First-principles data

Within B3LYP, Pb7HgTi8O24 [P4mm] is found to have a magnetic moment of 0.00 Bohr magnetons per atom.

tetragonal As32GeHg7Mg8Si16 [I-4, No. 82] was studied in r2SCANh, where its calculated electronic band gap equals 0.58 eV.